First-principles data

In4Ga2As5Sb (space group P2) by r2SCAN meta-GGA => a-axis lattice constant 6.027 angstrom, cell length b 6.027 angstrom, lattice parameter c 9.581 angstrom
HfSn2S3Se3, neutral tin-on-selenium antisite (next to 2 Hf and 1 Sn) in a sheet, 27-site supercell by rVV10 (remark: doubtful) => VBM depth below vacuum 5.48 eV
Sr4Bi2Sb (space group I-42d, No. 122), neutral interstitial strontium, 28-site supercell by TM => DOS within ~0.4 eV of EF 0.543 states/eV per atom
Ti8Sn (space group I4/mmm, No. 139) by r2SCAN+SOC => DOS within ~0.4 eV of EF 1.191 states/eV per atom
CoGa2Al6 (space group P-62m, No. 189), (10-10)-oriented surface, 11.8 Å slab by DFT-LDA (remark: doubtful: it includes the strain energy of another functional's geometry) => surface energy γ 1.12 J/m²
TlCdAsBr6 (space group P312, No. 149) by SevenNet-l3i5 (machine-learned potential) => Voigt–Reuss–Hill shear modulus 5.18 GPa, E_VRH 13.64 GPa, c11 26.77 GPa, c12 13.60 GPa, c13 8.08 GPa, c33 11.71 GPa
CdSe (space group P42/mnm, No. 136), (001)-oriented surface, 10.8 Å slab by HSE06 hybrid DFT => computed minimum direct band gap 2.086 eV; vs lab value: bulk CdSe (P63mc): band gap 1.7 eV (300 K)
Hf3Cr2N5 (space group I4/mmm, No. 139), (001)-oriented surface, 10.9 Å slab by PBEsol+DMFT => computed E_gap 0.00 eV